Calculated properties

Formula  Symmetry  Method  Density of states N(E) averaged over approximately E$_F$ ± 0.2 eV [states/eV per atom]
HfZrS$_2$Te$_2$  Cm, monoclinic  rev-vdW-DF2  0.130
hexagonal WC  P$\bar{6}$m2, hexagonal  SCAN  0.136